Formula, Symmetry, Case, Functional, Remark, Result
ordered CdS0.25Se0.5Te0.25, #115, pressure: 2 GPa, hybrid DFT (HSE06), -, (V − V_0)/V_0 -3.668 %
ordered K0.5Na0.5AgC2N2, #10, -, PBE0, -, volume 21.8 Å3/atom
In2AlGaPAs3, Cm, -, DFT-PBEsol, -, maximum zone-centre vibrational frequency of the computational cell 382.9 1/cm; mixing energy relative to In2Al2PAs3 and In2Ga2PAs3 in the Fmm2 structure 1.132 meV/atom
TiMo3, #225, -, DFT-PBEsol, without LO-TO splitting, top zone-centre optical mode 299 1/cm